At the HSE06 level, NiAlP(110) surface [F-43m] (15.4 Å thick) shows an E_vac − EF of 4.27 eV.